Calculated properties

compound	symmetry	functional	remark	result
AgAl2O2(AsO4)	C2/c, monoclinic	r²SCAN	-	D_calc 4.39 g/cc
Pd12ZnSb3	P4/mmm, tetragonal	r²SCAN	metallic, and in good metals electrons carry most of the heat	Pugh ratio (K/G) 3.06; longitudinal speed of sound 4.54 km s⁻¹; shear wave velocity 2.17 km s⁻¹; vm 2.44 km s⁻¹; Debye temperature (ΘD) 289 K; κL,min 0.78 W/m-K
C9H9N3O2S2	P-1, triclinic	HSE	-	calculated electronic band gap 4.3 eV
Sc2CoZn	P4/mmm, tetragonal	r²SCAN	-	wavelength of the reflectance dip 410 nm; dip reflectivity R_dip 41 %
RbTlGeOS2	C2/m, monoclinic	r2SCAN+rVV10	-	electron effective mass mn* (density of states) 2.0 mₑ; effective density of states at the conduction band edge at 300 K 7.1e+19 cm⁻³; energy of the next conduction band above the lowest one 0.48 eV; hole effective mass mh* 0.92 mₑ; m*_DOS,h 2.9 mₑ; VB effective density of states at 300 K 1.2e+20 cm⁻³
BaAl3Ge3	Pm-3n, cubic	r²SCAN	-	Re(ε) at 633 nm 18; ε2 at 633 nm 11
D019 Zr3Al	-	r²SCAN	-	enthalpy of formation -0.3 eV atom⁻¹
Ta2P3Se8	Pbam, orthorhombic	r2SCAN+rVV10	-	principal component of the electric field gradient at the tantalum site 17.6 ×10²¹ V/m²; η of the EFG at Ta 0.20; Ta quadrupolar coupling constant CQ (absolute value) 1345 MHz; highest nuclear quadrupole resonance frequency of tantalum 287 MHz
Cs2KI3	P-3m1, trigonal	r2SCAN+rVV10	-	energy separation between the two highest valence bands 0.00 eV
Rb4ScPa3Te8	R-3m	r2SCAN+rVV10	-	absolute value of the spin moment μS at the Sc site (SOC included) 0.18 μB; absolute value of the spin moment μS at the Pa site (SOC included) 1.35 μB
LuPtIn	P-62m, hexagonal	r²SCAN	-	volume-specific absorption cross-section σ_abs/V of a small sphere in H₂O (400–700 nm) 16 μm²/μm³; volume-specific absorption cross-section σ_abs/V of a small sphere in H₂O (700–1350 nm) 7.3 μm²/μm³
Na2LiInSb2	Ibam, orthorhombic	r2SCAN+rVV10	-	average Bader volume per Na atom 11.1 Å3; average Bader volume per Li atom 4.0 Å3; average Bader volume per In atom 25.5 Å3; average Bader volume per Sb atom 54.7 Å3
ErNiC2	Amm2	r²SCAN	-	optical reflectivity R at 450 nm 32 %; optical reflectivity R at 550 nm 40 %; optical reflectivity R at 633 nm 44 %; optical reflectivity R at 650 nm 45 %
Rb2Tl2PoO6	C2/m, monoclinic	r²SCAN	-	me* 2.10 mₑ
Ca5Pd2Ag2	Cmce, orthorhombic	r²SCAN	-	palladium 4d occupation number per atom 9.7; occupied Pd 4d band centre relative to EF -2.87 eV; silver 4d occupation number per atom 9.9; occupied Ag 4d band centre relative to EF -5.11 eV
CsKSiO3	P-1, triclinic	r²SCAN	-	energy separation between the two highest valence bands 0.12 eV
Li2TlMnCl8	P-1, triclinic	r2SCAN+U	-	shortest Mn–Cl distance 2.32 Å; shortest Li–Cl distance 2.44 Å; shortest Tl–Cl distance 2.51 Å
Na4U3RuN8	R-3m, rhombohedral	r²SCAN	-	effective mass of holes in the a–b plane 1.2 mₑ; effective hole mass along the crystallographic c axis 2.2 mₑ
Ag3Au7Sn2	P2/m, monoclinic	r²SCAN	-	tin 5p occupation number per atom 2.8; occupied Sn 5p band centre relative to EF -3.62 eV
HfCuGaGe	P4/nmm, tetragonal	r²SCAN	-	bulk elastic modulus 124 GPa
BeFe2PaO6	P1, triclinic	r2SCAN+U	-	magnetization M 0.0 Bohr magnetons per atom
Co5Ni6Rh	Cmmm, orthorhombic	r²SCAN	-	3d-projected local density of states at the Fermi level per eV per cobalt atom 0.72; 3d-projected local density of states at the Fermi level per eV per nickel atom 0.47; 4d-projected local density of states at the Fermi level per eV per rhodium atom 0.64
Ti6CoRh	I4/mmm, tetragonal	r²SCAN	-	C11 218 GPa; C12 113 GPa; C13 104 GPa; C33 182 GPa; C44 85.2 GPa; C66 86.7 GPa
FeB-type YPt	Pnma	r²SCAN	-	average interband contribution to Im(ε) in the 800–2500 nm range 32